Ni15PdAl4 [P4/mmm] / r2SCAN meta-GGA / mean atomic volume 11.1 Å^3/atom
SmGdV2O8 [I-4m2] / r²SCAN shifted to the HSE06 gap / n_o(589 nm) 2.02 / refractive index n_c at 589 nm 2.20
BaPtBi [C2/m] / r²SCAN+rVV10 / Ba-5d N(E_F) per eV per Ba atom 0.27 / Pt-5d N(E_F) per eV per Pt atom 0.45 / Bi-6s N(E_F) per eV per Bi atom 0.019 / Bi-6p N(E_F) per eV per Bi atom 0.59
ordered YAs0.25P0.75 [Cmmm] / r2SCAN meta-GGA / bulk modulus K 88 GPa
PdSe [P42/mmc] / r2SCAN meta-GGA / imaginary part of the interband dielectric function at 3 eV 13 / imaginary part of the interband dielectric function at 5 eV 6.9
Y5Ir2Ge [I4/mcm] / r2SCAN meta-GGA / Y-4d N(E_F) per eV per Y atom 0.98 / Ir-5d N(E_F) per eV per Ir atom 0.36 / Ge-4s N(E_F) per eV per Ge atom 0.011 / Ge-4p N(E_F) per eV per Ge atom 0.43
AlSnS2 [P3m1], 119Sn Mössbauer spectrum / r²SCAN+rVV10 / isomer shift (IS) at the Sn site relative to CaSnO3 or SnO2 3.10 mm/s / Sn Mössbauer ΔE_Q -0.02 mm/s
Rb2MnCl6 [Fm-3m] / r²SCAN+U+rVV10 / electron DOS mass m_de 1.4 m_e / effective density of states in the conduction band at 300 K 4e+19 per cm³ / energy offset of the next same-spin conduction band 0.29 eV / hole mass 2.0 m_e / hole density-of-states effective mass 7.1 m_e / valence band effective density of states N_v at 300 K 4.8e+20 per cm³
Ti3Si [Pmmn] / r2SCAN meta-GGA / Ti-3d N(E_F) per eV per Ti atom 0.74 / Si-3p N(E_F) per eV per Si atom 0.067
Ag3BiTe4 [Pmn21] / r²SCAN+rVV10 / total DOS at the Fermi energy calculated with SOC 0.56 per eV per atom
Ce3BiO4Cl4 [Pmm2] / r²SCAN+U / effective mass of holes in the b direction 19 m_e
ordered Mg0.5Zn0.5Se [Pmn21] / r²SCAN+rVV10 / stiffness coefficient c11 94.6 GPa / stiffness coefficient c12 30.7 GPa / stiffness coefficient c13 48.2 GPa / stiffness coefficient c22 94.4 GPa / stiffness coefficient c23 51.3 GPa / stiffness coefficient c33 76.0 GPa
Fr3CrF6 [Fm-3m] / r²SCAN+U / mean atomic volume 22.0 Å^3/atom
Sr2Ca3Sn4 [P21/c] / r2SCAN meta-GGA / main component V_zz of the EFG tensor at Sr 3.40 ×10²¹ V/m² / quadrupole asymmetry parameter for strontium 0.30 / Sr quadrupolar coupling magnitude 25.0 MHz / highest Sr NQR frequency 4.14 MHz
Ba3CdTi2O8 [P-3m1] / r2SCAN meta-GGA / m_e* (∥ ab) 0.63 m_e / electron effective mass along [001] 0.86 m_e
MgPd12Pt3 [P4/mmm] / r2SCAN meta-GGA / formation energy -0.14 eV/atom
CsCu2OsCl8 [C2/m] / HSE06 hybrid DFT / theoretical E_gap 0.56 eV
CaPuIrO6 [P-31c] / r2SCAN meta-GGA / magnetic moment 0.00 Bohr magnetons per atom
Li4HfGeO6 [C2] / HSE06 hybrid DFT / theoretical direct gap E_g^dir 5.93 eV / theoretical band gap with SOC 5.84 eV / theoretical SOC-corrected minimum direct gap 5.88 eV
Y2ScAu [Imm2] / r2SCAN meta-GGA / total DOS at the Fermi energy calculated with SOC 0.80 per eV per atom
C14H15ClN4O [P-1] / r²SCAN+rVV10 / per-atom electron population of the occupied N(2p) states 3.7 / VBM-referenced center of mass of the occupied N 2p partial DOS -4.26 eV / per-atom electron population of the occupied Cl(3p) states 5.1 / VBM-referenced center of mass of the occupied Cl 3p partial DOS -3.26 eV
MgRh2CuB [P4/mmm] / r2SCAN meta-GGA / free-carrier plasma frequency 2.29 eV / √⟨v_F²⟩ 5.55 ×10⁵ m/s / resistivity–mean free path product (ρλ) 55.1 ×10⁻¹⁶ Ω m² / lowest free-carrier plasma energy 2.17 eV / Drude plasma energy (maximum over directions) 2.35 eV / ρ × λ (best axis) 55.0 ×10⁻¹⁶ Ω m²
GdTiSbO6 [P312] / r2SCAN meta-GGA / main component V_zz of the EFG tensor at O 6.23 ×10²¹ V/m² / quadrupole asymmetry parameter for oxygen 0.51 / O quadrupolar coupling magnitude 3.86 MHz / highest O NQR frequency 1.11 MHz
Y3MnO6 [Cmc21] / r²SCAN+U / electron effective mass along [001] 14 m_e
Bi2InTe4 [R-3m] / r²SCAN+rVV10 / main component V_zz of the EFG tensor at Bi -1.04 ×10²¹ V/m² / quadrupole asymmetry parameter for bismuth 0.00 / Bi quadrupolar coupling magnitude 10.6 MHz / highest Bi NQR frequency 1.77 MHz / main component V_zz of the EFG tensor at In 0.21 ×10²¹ V/m² / quadrupole asymmetry parameter for indium 0.00
CaAg2IrF8 [P2/m] / r2SCAN meta-GGA / average spin moment m_s per Ir site including the moments it induces 0.99 μB
Sc6Rh5Ga [Immm] / r2SCAN meta-GGA / mean atoms-in-molecules (AIM) charge on Sc 1.56 e / mean atoms-in-molecules (AIM) charge on Rh -1.67 e / mean atoms-in-molecules (AIM) charge on Ga -1.03 e
MnV(PO4)2F2 [P-1] / r²SCAN+U / per-atom electron population of the occupied O(2p) states 5.0 / VBM-referenced center of mass of the occupied O 2p partial DOS -2.99 eV / per-atom electron population of the occupied F(2p) states 5.5 / VBM-referenced center of mass of the occupied F 2p partial DOS -3.75 eV
Li2SrSe2 [P-3m1] / r²SCAN shifted to the HSE06 gap / threshold energy for direct absorption of 1 per micrometer 4.12 eV / theoretical offset of the absorption onset above the band gap 0.30 eV / threshold energy for direct absorption of 10 per micrometer 4.33 eV / α_dir(589 nm) 0.00 per μm / theoretical maximum power conversion efficiency of a 0.5 μm thick solar cell from direct absorption 0.0 %
Zr2CrIn [P4/mmm] / r2SCAN meta-GGA / bare Drude plasma energy 3.38 eV / minimum unscreened ħω_p over polarizations 2.67 eV / lowest-energy plasmon 15.61 eV / solar energy absorption of an opaque layer 46 % / visible light transmittance of a 10 nm film 16 % / hyperbolic bandwidth 0.00 eV
C13H14BrNO4 [C2] / r²SCAN+rVV10 / electron DOS mass m_de 12 m_e / effective density of states in the conduction band at 300 K 1e+21 per cm³ / CB1–CB2 separation 0.03 eV / hole mass 23 m_e / hole density-of-states effective mass 12 m_e / valence band effective density of states N_v at 300 K 9.8e+20 per cm³
SrZnAl3 [Cmcm] / r2SCAN meta-GGA / Sr-4d N(E_F) per eV per Sr atom 0.34 / Zn-3d N(E_F) per eV per Zn atom 0.010 / Al-3p N(E_F) per eV per Al atom 0.23